According to HSE06 (partly with r2SCAN force constants) + T-matrix and Boltzmann transport, chromium replacing gallium (Cr_Ga) in beta-Ga₂O₃ (Ga_oct site, q = +1, 2 unpaired electrons, phonon–free-carrier scattering neglected, directional average) (remark: the same calculation in r2SCAN missed its lab check on dopants that give free carriers; the defect's scattering is probably a little low; leaves out scattering by the defect's spin or reorientation; the change in the bonds probably reaches beyond the atoms calculated) has a lattice thermal conductivity at 300 K for a defect concentration of 1 × 10¹⁷ cm⁻³ of 16.2 W/(m K), a κ_lat(300 K) at a defect concentration of 1×10¹⁸ cm⁻³ of 16.2 W/(m K), a lattice heat conductivity for 1 × 10¹⁹ defects per cubic centimeter at 300 K of 15.9 W/(m K), a lattice thermal conductivity at 300 K for a defect concentration of 1 × 10²⁰ cm⁻³ of 14.1 W/(m K) and a lattice thermal conductivity at 300 K for a defect concentration of 1 × 10²¹ cm⁻³ of 8.87 W/(m K).